InAlO$_{3}$ (R3c, rhombohedral), Pb substitutional on Al, 1 in every 8 substituted | PBE+D3 | net spin moment of the cell: 0.926 μB | largest spin moment on one atom: 0.435 μB
hexagonal diamond (C), neutral H interstitial, 72-site supercell | GGA-PBEsol | net spin moment of the cell: 1 μB | largest spin moment on one atom: 0.132 μB
WMoSe$_{2}$Te$_{2}$ (P3m1, trigonal), As substitutional on Se (next to 3 W), 25% As-doped | rev-vdW-DF2 (remark: doubtful) | net spin moment of the cell: 0.470 μB | largest spin moment on one atom: 0.211 μB
BaTlSiH (P3m1, trigonal), neutral vacancy on the H sublattice, 36-site supercell | GGA-PBE (remark: doubtful) | net spin moment of the cell: 0.118 μB | largest spin moment on one atom: 0.025 μB
GaAlO$_{3}$ (R32, rhombohedral), Zn substitutional on Ga, 1 in every 8 substituted | LDA (remark: doubtful: a missing or small moment may come from starting with too little spin, or none) | net spin moment of the cell: 0.000 μB | largest spin moment on one atom: 0.000 μB
Ga2TeSe (P3m1), Br substituting for Se (site 3 of 4), 1 in 12 | PBE+D3(BJ) (remark: doubtful) | net spin moment of the cell: 0.121 μB | largest spin moment on one atom: 0.009 μB
Mg3ZnO4 (Pm-3m), neutral Mg vacancy, 32-atom cell | mBJ (remark: doubtful) | net spin moment of the cell: 2 μB
VF$_{2}$ (P4$_{2}$/mnm, tetragonal), neutral C interstitial, 24-site supercell | LDA+U (remark: doubtful) | net spin moment of the cell: 20 μB | largest spin moment on one atom: 2.770 μB
WSeS (P-6m2, hexagonal), neutral vacancy on the W sublattice (next to 3 S and 3 Se), 36-site supercell | GGA-PBEsol (remark: doubtful) | net spin moment of the cell: 0.218 μB | largest spin moment on one atom: 0.024 μB
Si$_{2}$GeSn (Pmm2, orthorhombic), vanadium substitutional on Si (next to 2 Si and 2 Sn), doped at 1 in 16, biaxially strained by -2.4% in the (001) plane (tetragonal {001}) | mBJ | net spin moment of the cell: 1 μB | largest spin moment on one atom: 0.987 μB
GaAlN2 (P3m1), neutral Ga vacancy, 36-atom cell | PW91 | net spin moment of the cell: 3 μB | largest spin moment on one atom: 0.638 μB
rock-salt SrO (Fm-3m, cubic), N substitutional on O, 1 in every 16 substituted | WC | net spin moment of the cell: 1 μB | largest spin moment on one atom: 0.698 μB
scheelite-type CaSeO$_{4}$, N substitutional on O, 1 in every 16 substituted | r²SCAN+D3(BJ) | net spin moment of the cell: 1 μB | largest spin moment on one atom: 0.567 μB
HfZrGe$_{2}$O$_{8}$ (I-4, tetragonal), Bi substitutional on Ge (site 1 of 2), 1 in every 4 substituted | GGA-PBE | net spin moment of the cell: 0.951 μB | largest spin moment on one atom: 0.175 μB
α-Si$_{3}$N$_{4}$, C substitutional on N (site 2 of 4), 1 in every 16 substituted | PBE+D3 (remark: doubtful) | net spin moment of the cell: 0.499 μB | largest spin moment on one atom: 0.182 μB
Mg$_{2}$Zn$_{2}$SSe$_{3}$ (P3m1, trigonal), Al substitutional on Zn (next to 4 Se), 25% Al-doped | HSE (remark: doubtful) | net spin moment of the cell: 0.375 μB | largest spin moment on one atom: 0.093 μB
kotoite (Mg$_{3}$B$_{2}$O$_{6}$), Hg substitutional on B, 25% Hg-doped | GGA-PBEsol | net spin moment of the cell: 1 μB | largest spin moment on one atom: 0.234 μB
TiMoS3Te (P3m1), neutral S vacancy (site 2 of 3), 24-atom cell | r²SCAN (remark: doubtful) | net spin moment of the cell: 0.001 μB
WMoSSe3 (P3m1), neutral S-on-W antisite, 24-atom cell | PBE+D3(BJ) (remark: doubtful) | net spin moment of the cell: 0.488 μB | largest spin moment on one atom: 0.063 μB
LiHS (Pmc2$_{1}$, orthorhombic), Sb substitutional on S (site 1 of 2), 1 in every 8 substituted | vdW-DF | net spin moment of the cell: 1 μB | largest spin moment on one atom: 0.608 μB
Co2AlO4 (Imma), Zn substituting for Co (4-fold site), 1 in 8 | GGA-PBEsol | net spin moment of the cell: 3 μB | largest spin moment on one atom: 2.371 μB
InGa3Te2Se2 (P3m1), Sn substituting for In, 25% Sn | SCAN (remark: doubtful: the moment doesn't fit the electron count, so bands are partly filled on this k-mesh) | net spin moment of the cell: 0.667 μB | largest spin moment on one atom: 0.105 μB
PbSnI$_{4}$ (R-3m, rhombohedral), Bi substitutional on Sn, 1 in every 4 substituted | PBEsol+D3 (remark: doubtful: the moment doesn't fit the electron count, so bands are partly filled on this k-mesh) | net spin moment of the cell: 0.554 μB | largest spin moment on one atom: 0.322 μB
GaAl$_{2}$N$_{3}$ (Cm, monoclinic), neutral vacancy on the Ga sublattice (site 2 of 2), 24-site supercell | LDA | net spin moment of the cell: 2.99 μB | largest spin moment on one atom: 0.629 μB
monoclinic HfO$_{2}$ (P2$_{1}$/c, monoclinic), Cu substitutional on Hf, 12.5% Cu-doped | GGA-PBEsol | net spin moment of the cell: 1 μB | largest spin moment on one atom: 0.384 μB
MoSSe, Cl substitutional on Se in a sheet, 25% Cl-doped | BLYP (remark: doubtful) | net spin moment of the cell: 0.234 μB | largest spin moment on one atom: 0.058 μB
trigonal InGaAl2P4 (#156), Si_{P} (next to 4 Al), with 25% silicon | GGA-PBE (remark: doubtful) | net spin moment of the cell: 0.306 μB | largest spin moment on one atom: 0.104 μB
GeSiN2O (P1), Sb substituting for Ge, 1 in 7 | GGA-PBEsol (remark: doubtful: it relaxed to a cell whose proportions differ from the given one's by over 8%) | net spin moment of the cell: 1 μB | largest spin moment on one atom: 0.218 μB
MnBi$_{2}$Te$_{4}$ (R-3m, rhombohedral), neutral vacancy on the Mn sublattice, 28-site supercell | LDA | net spin moment of the cell: 13.09 μB | largest spin moment on one atom: 3.863 μB
Co$_{3}$Al$_{2}$GeO$_{8}$ (Imm2, orthorhombic), neutral vacancy on the O sublattice (next to 2 Al and 2 Co), 28-site supercell | GGA-PBEsol | net spin moment of the cell: 2.008 μB | largest spin moment on one atom: 2.163 μB
NaMnAs (P4/nmm), neutral As-on-Mn antisite, 24-atom cell | GGA-PBE | net spin moment of the cell: 4 μB | largest spin moment on one atom: 3.484 μB
PbZnSSe (P3m1), In substituting for Pb (4-fold site), 1 in 8 | LDA (remark: doubtful) | net spin moment of the cell: 0.000 μB | largest spin moment on one atom: 0.000 μB